Calculations on tetragonal Tl$_{2}$POF$_{5}$ (space group I4mm, tetragonal) with r2SCAN+rVV10 yield a theoretical energy band gap of 3.75 eV.